crystal & system & method & average low-frequency dielectric constant at constant strain & lowest principal static dielectric constant at constant strain & intermediate principal clamped static permittivity ε^S & maximum principal value of the clamped static dielectric tensor (constant strain) \\
\hline
m-Hf₀.₅Zr₀.₅O₂ (space group P21/c) with substitutional Y at 3.12% of cation sites and F at 1.56% of anion sites & no applied stress, one SQS realization with cell contents Zr₁₆Hf₁₅YO₆₃F & HSE & 18.0 & 15.2 & 18.6 & 20.1 \\